First-principles data

Compound  Case  Functional  Shortest F-Ni bond length between adsorbate and surface [Å]
atomic F/Ni(111), clean surface  θ = 1.20 nm⁻²  vdW-DF2  2.09